First-principles data

formula & space group & case & functional & remark & result & measured \\
\hline
tetragonal MgZnGeS$_4$ & I-4 & uniaxial strain ε = -2.4% along [110] & r2SCAN & without LO-TO splitting & maximum zone-center phonon frequency (no LO-TO splitting) 393 cm^-1 & - \\
MoN & P63/mmc & +1.5% uniaxial strain along [0001] & MS2 & - & calculated bandgap energy 0.0 eV & unstrained MoN (phase not stated): band gap 0 eV (a metal, no gap) \\
trigonal CaLaZnCu & P3m1 & - & PBEsol & - & electronic density of states near the Fermi level (within about 0.2 eV) 0.865 states/eV per atom; G$_H$ 22.26 GPa; Hill-averaged Young's modulus 57.98 GPa; elastic stiffness c11 78.98 GPa; elastic stiffness c12 34.48 GPa; elastic stiffness c13 23.12 GPa & - \\
Y2LuAlO & P4/mmm & - & PBEsol & - & elastic stiffness c33 185.8 GPa; elastic stiffness c44 58.65 GPa; ν$_H$ 0.244; polycrystalline longitudinal sound velocity 5.044 km/s; v$_t$ (polycrystal) 2.933 km/s; θ$_D$ from the mean sound velocity 357.4 K & - \\
GaSeCl & P21/m & - & DD-RSH-CAM & - & calculated bandgap energy 4.1 eV & - \\
cubic ordered InP$_{0.875}$As$_{0.125}$ & F-43m & - & PBEsol & doubtful & directionally averaged lattice thermal conductivity κ$_L$ at 300 K 38.18 W/m-K; κ$_l$,avg (300 K, no isotope scattering) 38.34 W/m-K & - \\
tetragonal Si$_5$Sn & I-4m2 & - & r2SCAN & - & calculated bandgap energy 0.5 eV & - \\
ordered TiS0.5Se0.5Te & No. 156 & (0001) plane strained biaxially by -3.6%, remaining dimensions unchanged & r2SCAN+rVV10 & - & average nearest-neighbour interatomic distance 2.548 Å; shortest S–neighbor distance in the first coordination shell 2.383 Å; longest S–X distance (X = first-shell neighbor) 2.383 Å & - \\